Calculated properties

Compound & Case & Theory & Remark & Result \\
\hline
the aqueous cleavage of the Si-O bond of Si(OSi(OH)3)2F-OSi(OH)3 (a cluster model of SiO2) by F⁻ & 3 further explicit waters, etchant at 1 mol/L, associative path & LC-ωPBE-D3(BJ)/SMD//B3LYP-D4 & this method missed its lab check & Gibbs energy barrier at 25 °C (largest rise from the reactants or any minimum reached first) 74.8 kJ/mol; log10 of the Eyring rate per bond in s⁻¹ (25 °C, 1 mol/L of etchant) -0.3 \\
In-As bond breaking by HBr(aq) in InAs modeled as an In(OH)2(H2O)-AsH2 cluster & 3 additional explicit water molecules, 1 M preassociated etchant, incoming ligand binds to the metal first & DLPNO-CCSD(T)/CBS//B3LYP-D4 plus ωB97M-V/SMD solvation & this method missed its lab check; the metal has fewer neighbors than in many solids, so may react far more easily than its film; the metal may hold too few waters; ωB97M-V's barriers on metals are below measured ones & Gibbs energy barrier at 25 °C (largest rise from the reactants or any minimum reached first) 108.5 kJ/mol; log10 of the Eyring rate per bond in s⁻¹ (25 °C, 1 mol/L of preassociated etchant) -6.2 \\
silicon–hydrogen bond cleavage by the OH⁻ ion in water for silicon modeled as a Si(SiH3)2(OH)-H cluster & with 3 extra explicit water molecules and 1 M etchant, via an associative route & PBE0-D3(BJ)/SMD//B3LYP-D4 & this method missed its lab check & Gibbs energy barrier at 25 °C (largest rise from the reactants or any minimum reached first) 58.7 kJ/mol; log10 of the Eyring rate per bond in s⁻¹ (25 °C, 1 mol/L of etchant) 2.5 \\
the aqueous cleavage of the Si-Ge bond of Si(GeH3)(OH)2-GeH3 (a cluster model of SiGe) by HF with HCl & 3 further explicit waters, etchant at 1 mol/L, its parts already together, an alternative to the lowest path found, associative path & PBE0-D3(BJ)/SMD//B3LYP-D4 & this method missed its lab check; ωB97M-V's barriers for Ge and SiGe are far above those from measured etch rates & Gibbs energy barrier at 25 °C (largest rise from the reactants or any minimum reached first) 84.5 kJ/mol \\
cleavage of the Si–Si bond in the Si cluster model SiH2(OH)-SiH3 by aqueous HF2⁻ & with 3 extra explicit water molecules and 1 M etchant, via an associative route & DLPNO-CCSD(T)/CBS//B3LYP-D4 plus ωB97M-V/SMD solvation & this method missed its lab check & Gibbs energy barrier at 25 °C (largest rise from the reactants or any minimum reached first) 70.6 kJ/mol; log10 of the Eyring rate per bond in s⁻¹ (25 °C, 1 mol/L of etchant) 0.4 \\
H3PO4-mediated Si–N bond cleavage in the SiF3-NHSiH3 cluster model of SiN_x in water & with 3 extra explicit water molecules and 1 M etchant, via an associative route other than the lowest route identified & LC-ωPBE-D3(BJ)/SMD//B3LYP-D4 & this method missed its lab check; rough, as a constrained structure stands in for a saddle; ωB97M-V's Si-N barriers are far below those from measured etch rates & Gibbs energy barrier at 25 °C (largest rise from the reactants or any minimum reached first) 55.6 kJ/mol \\
W-O bond breaking by H2SO4(aq) in WO3 modeled as a WO2(OH)-OWO2OH cluster & etchant conc. 1 M, its parts pre-associated, 3 added explicit waters, alternate to the lowest path located, metal takes up the entering group first & ωB97M-V/SMD//B3LYP-D4 & this method missed its lab check; rough, as a constrained structure stands in for a saddle; the metal has fewer neighbors than in many solids, so may react far more easily than its film; the metal may hold too few waters; ωB97M-V's barriers on metals are below measured ones; forms with a further bridge, which can be much lower, were left out & Gibbs energy barrier at 25 °C (largest rise from the reactants or any minimum reached first) 57.9 kJ/mol \\
aqueous cleavage of the Si-C bond of Si(OH)3-C≡CH (a cluster model of a low-k film, as made or after a plasma) by acid hydrolysis with H3O⁺ & with 3 extra explicit water molecules and 1 M etchant, via an associative route other than the lowest route identified & PBE0-D3(BJ)/SMD//B3LYP-D4 & this method missed its lab check; probably too high, as the hydronium must stay beside the bond & Gibbs energy barrier at 25 °C (largest rise from the reactants or any minimum reached first) 145.0 kJ/mol \\
HF-mediated Si–N bond cleavage in the Si(NHSiH3)F2-NHSiH3 cluster model of SiN_x in water & with 3 extra explicit water molecules and 1 M etchant, via an associative route other than the lowest route identified & ωB97M-V/C-PCM//B3LYP-D4 & this method missed its lab check; ωB97M-V's Si-N barriers are far below those from measured etch rates & Gibbs energy barrier at 25 °C (largest rise from the reactants or any minimum reached first) 48.0 kJ/mol \\
H3PO4-assisted water attack on the H-rich nitride or polysilazane model cluster SiH(NH2)2-NHSiH3 in the aqueous phase with rupture of the Si–N bond & with 3 extra explicit water molecules and 1 M etchant, via an associative route other than the lowest route identified & ωB97M-V/C-PCM//B3LYP-D4 & this method missed its lab check; rough, as a constrained structure stands in for a saddle; ωB97M-V's Si-N barriers are far below those from measured etch rates & Gibbs energy barrier at 25 °C (largest rise from the reactants or any minimum reached first) 56.9 kJ/mol \\
the aqueous cleavage of the Si-C bond of Si(OH)3-CH2Cl (a cluster model of a low-k film, as made or after a plasma) by HF & 3 further explicit waters, etchant at 1 mol/L, associative path & PBE0-D3(BJ)/SMD//B3LYP-D4 & this method missed its lab check & Gibbs energy barrier at 25 °C (largest rise from the reactants or any minimum reached first) 143.3 kJ/mol; log10 of the Eyring rate per bond in s⁻¹ (25 °C, 1 mol/L of etchant) -12.3 \\
In-P bond-breaking step in wet etching of InP (modeled by the In(OH)2(H2O)-PH2 cluster) by liquid water & hydrolytic cleavage in neat water with 3 additional explicit waters & ωB97M-V/SMD//B3LYP-D4 & this method missed its lab check; rough, as its top isn't a saddle; the metal has fewer neighbors than in many solids, so may react far more easily than its film; the metal may hold too few waters; ωB97M-V's barriers on metals are below measured ones & Gibbs energy barrier at 25 °C (largest rise from the reactants or any minimum reached first) 98.6 kJ/mol; log10 of the Eyring rate per bond in s⁻¹ (25 °C, in pure water) -4.5 \\
Si-F cleavage reaction between the OH⁻ anion and halogen-etched silicon in aqueous media (cluster model: Si(SiH3)3-F) & 1 further explicit water, etchant at 1 mol/L, associative path & r²SCAN-D4/SMD//B3LYP-D4 & this method missed its lab check; rough, as its top isn't a saddle; with so few waters the separated reactants lie too high, so the etchant seems too reactive & Gibbs energy barrier at 25 °C (largest rise from the reactants or any minimum reached first) 28.0 kJ/mol; log10 of the Eyring rate per bond in s⁻¹ (25 °C, 1 mol/L of etchant) 7.9 \\
oxidative reaction of the HO2⁻ ion with the Ge–Ge linkage of GeH(GeH3)(OH)–GeH3 (a molecular model of germanium) in aqueous medium & etchant conc. 1 M, single-step oxidation, 3 added explicit H₂O & r²SCAN-D4/SMD//B3LYP-D4 & this method missed its lab check; ωB97M-V's barriers for Ge and SiGe are far above those from measured etch rates & Gibbs energy barrier at 25 °C (largest rise from the reactants or any minimum reached first) 40.8 kJ/mol; log10 of the Eyring rate per bond in s⁻¹ (25 °C, 1 mol/L of etchant) 5.6 \\
Y–O bond cleavage in Y(OH)F(H2O)-OY(OH)2(H2O) (a cluster model of Y2O3) by F⁻ in aqueous solution & explicit solvation by 3 further H2O, 1 mol dm⁻³ etchant, mechanism in which the metal first coordinates the new ligand & ωB97M-V/SMD//B3LYP-D4 & this method missed its lab check; the metal has fewer neighbors than in many solids, so may react far more easily than its film; the metal may hold too few waters; ωB97M-V's barriers on metals are below measured ones; forms with a further bridge, which can be much lower, were left out & Gibbs energy barrier at 25 °C (largest rise from the reactants or any minimum reached first) 45.3 kJ/mol; log10 of the Eyring rate per bond in s⁻¹ (25 °C, 1 mol/L of etchant) 4.8 \\
Si–C cleavage reaction of Si(OH)3-CH2SiH3 (a cluster modeling SiC or SiCO) with HF in water & dissociative route in 1 M etchant with 2 extra explicit solvent waters & r²SCAN-D4/SMD//B3LYP-D4 & this method missed its lab check & Gibbs energy barrier at 25 °C (largest rise from the reactants or any minimum reached first) 139.8 kJ/mol; log10 of the Eyring rate per bond in s⁻¹ (25 °C, 1 mol/L of etchant) -11.7 \\
aqueous cleavage of the Si-O bond of Si(OH)2-O in the ring Si(OH)2O(SiH2O)3 (a cluster model of SiO2) by OH⁻ & with 3 extra explicit water molecules and 1 M etchant, via an associative route & ωB97M-V/C-PCM//B3LYP-D4 & this method missed its lab check & Gibbs energy barrier at 25 °C (largest rise from the reactants or any minimum reached first) 59.1 kJ/mol; log10 of the Eyring rate per bond in s⁻¹ (25 °C, 1 mol/L of etchant) 2.4 \\
the aqueous cleavage of the Ge-Si bond of Ge(SiH3)2(OH)-SiH3 (a cluster model of SiGe) by water & 3 further explicit waters, in pure water, an alternative to the lowest path found, direct path with no adduct & LC-ωPBE-D3(BJ)/SMD//B3LYP-D4 & this method missed its lab check; ωB97M-V's barriers for Ge and SiGe are far above those from measured etch rates & Gibbs energy barrier at 25 °C (largest rise from the reactants or any minimum reached first) 176.7 kJ/mol \\
the aqueous cleavage of the Si-Si bond of Si(OH)3-SiH3 (a cluster model of silicon) by HF with H3O⁺ & 3 further explicit waters, etchant at 1 mol/L, its parts already together, associative path & ωB97M-V/SMD//B3LYP-D4 & this method missed its lab check & Gibbs energy barrier at 25 °C (largest rise from the reactants or any minimum reached first) 94.3 kJ/mol; log10 of the Eyring rate per bond in s⁻¹ (25 °C, 1 mol/L of preassociated etchant) -3.7 \\
Si–N bond cleavage in Si(NH2)2F-NHSiH3 (a silicon nitride cluster model) by OH⁻ with N(CH3)4⁺ in aqueous solution & 3 extra explicit H2O, [preassociated etchant] = 1 M, associative mechanism & PBE0-D3(BJ)/SMD//B3LYP-D4 & this method missed its lab check; probably overstates the barrier, as another protonated group would leave first; ωB97M-V's Si-N barriers are far below those from measured etch rates & Gibbs energy barrier at 25 °C (largest rise from the reactants or any minimum reached first, even off the path) 49.0 kJ/mol; log10 of the Eyring rate per bond in s⁻¹ (25 °C, 1 mol/L of preassociated etchant) 4.2 \\
the aqueous cleavage of the Ge-Si bond of GeH2(SiH3)-SiH3 (a cluster model of SiGe) by HF with H3O⁺ & 3 further explicit waters, etchant at 1 mol/L, its parts already together, direct path with no adduct & ωB97M-V/SMD//B3LYP-D4 & this method missed its lab check; ωB97M-V's barriers for Ge and SiGe are far above those from measured etch rates & Gibbs energy barrier at 25 °C (largest rise from the reactants or any minimum reached first) 239.2 kJ/mol; log10 of the Eyring rate per bond in s⁻¹ (25 °C, 1 mol/L of preassociated etchant) -29.1 \\
aqueous cleavage of the Si-O bond of SiH(SiH3)2-OH (a cluster model of silicon) by HF2⁻ & with 3 extra explicit water molecules and 1 M etchant, via an associative route & r²SCAN-D4/SMD//B3LYP-D4 & this method missed its lab check & Gibbs energy barrier at 25 °C (largest rise from the reactants or any minimum reached first) 44.3 kJ/mol; log10 of the Eyring rate per bond in s⁻¹ (25 °C, 1 mol/L of etchant) 5.0 \\
Si-O bond breaking by HF(aq) in SiO2 modeled as a Si(OSiH3)2(OH)-OH cluster & with 3 extra explicit water molecules and 1 M etchant, via an associative route other than the lowest route identified & DLPNO-CCSD(T)/CBS//B3LYP-D4 plus ωB97M-V/SMD solvation & this method missed its lab check & Gibbs energy barrier at 25 °C (largest rise from the reactants or any minimum reached first) 74.2 kJ/mol \\
aqueous Si–Si hydrolysis of the silicon model cluster Si(OH)3–SiH2OH & neat H₂O, 3 added explicit H₂O, associative route other than the lowest-lying one located & ωB97M-V/SMD//B3LYP-D4 & this method missed its lab check & Gibbs energy barrier at 25 °C (largest rise from the reactants or any minimum reached first) 107.1 kJ/mol \\
OH⁻-induced Si-Si cleavage in water of the SiH2-SiH2 linkage in the cyclic a-Si model cluster SiH2(SiH2)5 & with 3 extra explicit water molecules and 1 M etchant, via an associative route & PBE0-D3(BJ)/SMD//B3LYP-D4 & this method missed its lab check & Gibbs energy barrier at 25 °C (largest rise from the reactants or any minimum reached first) 55.9 kJ/mol; log10 of the Eyring rate per bond in s⁻¹ (25 °C, 1 mol/L of etchant) 3.0 \\
the aqueous cleavage of the Sn-O bond of Sn(OH)3-OGa(OH)2(H2O) (a cluster model of an oxide of In, Ga, Zn or Sn, such as IGZO or ITO) by HF with H3O⁺ & 3 further explicit waters, etchant at 1 mol/L, its parts already together, a path on which the metal first binds the new group & r²SCAN-D4/SMD//B3LYP-D4 & this method missed its lab check; the metal has fewer neighbors than in many solids, so may react far more easily than its film; the metal may hold too few waters; ωB97M-V's barriers on metals are below measured ones; forms with a further bridge, which can be much lower, were left out & Gibbs energy barrier at 25 °C (largest rise from the reactants or any minimum reached first) 51.8 kJ/mol; log10 of the Eyring rate per bond in s⁻¹ (25 °C, 1 mol/L of preassociated etchant) 3.7 \\
the aqueous oxidation of the Ge-Si bond of Ge(SiH3)(OH)2-SiH3 (a cluster model of SiGe) by HO2⁻ & no further explicit waters, etchant at 1 mol/L, an alternative to the lowest path found, multistep oxidation & r²SCAN-D4/SMD//B3LYP-D4 & this method missed its lab check; with so few waters the separated reactants lie too high, so the etchant seems too reactive; ωB97M-V's barriers for Ge and SiGe are far above those from measured etch rates & Gibbs energy barrier at 25 °C (largest rise from the reactants or any minimum reached first) 11.4 kJ/mol \\
aqueous cleavage of the Si-O bond of Si(OCH3)2(CH=CH2)-OCH3 by acid hydrolysis with H3O⁺ & with 3 extra explicit water molecules and 1 M etchant, via an associative route & ωB97M-V/SMD//B3LYP-D4 & this method missed its lab check; probably too high, as the hydronium must stay beside the bond & Gibbs energy barrier at 25 °C (largest rise from the reactants or any minimum reached first) 76.9 kJ/mol; log10 of the Eyring rate per bond in s⁻¹ (25 °C, 1 mol/L of etchant) -0.7; log10 of the second-order Eyring rate constant per bond in L mol⁻¹ s⁻¹ (25 °C, dilute limit) -0.7 \\
Si-O bond-breaking step in wet etching of SiO2 (modeled by the Si(OH)3-OSiH3 cluster) by liquid water & neat H₂O, 2 added explicit H₂O, associative route other than the lowest-lying one located & ωB97M-V/SMD//B3LYP-D4 & this method missed its lab check & Gibbs energy barrier at 25 °C (largest rise from the reactants or any minimum reached first) 97.1 kJ/mol \\
Ge-Si bond breaking by HF(aq) in SiGe modeled as a Ge(GeH3)(SiH3)(OH)-SiH3 cluster & 3 additional explicit water molecules, 1 M etchant, direct pathway without adduct formation & ωB97M-V/C-PCM//B3LYP-D4 & this method missed its lab check; ωB97M-V's barriers for Ge and SiGe are far above those from measured etch rates & Gibbs energy barrier at 25 °C (largest rise from the reactants or any minimum reached first) 166.2 kJ/mol; log10 of the Eyring rate per bond in s⁻¹ (25 °C, 1 mol/L of etchant) -16.3 \\
H3PO4 pathway for Si–O cleavage of the SiO_xN_y model cluster Si(NHSiH3)(OSiH3)(OH)-OSiH3 in water & with 3 extra explicit water molecules and 1 M etchant, via an associative route & ωB97M-V/C-PCM//B3LYP-D4 & this method missed its lab check & Gibbs energy barrier at 25 °C (largest rise from the reactants or any minimum reached first) 68.7 kJ/mol; log10 of the Eyring rate per bond in s⁻¹ (25 °C, 1 mol/L of etchant) 0.8 \\
the aqueous cleavage of the Si-O bond of Si(OSiH3)2(CH3)-OSiH3 (a cluster model of a low-k organosilicate) by HF with acetic acid & 3 further explicit waters, etchant at 1 mol/L, its parts already together, associative path & LC-ωPBE-D3(BJ)/SMD//B3LYP-D4 & this method missed its lab check & Gibbs energy barrier at 25 °C (largest rise from the reactants or any minimum reached first) 73.9 kJ/mol; log10 of the Eyring rate per bond in s⁻¹ (25 °C, 1 mol/L of preassociated etchant) -0.1 \\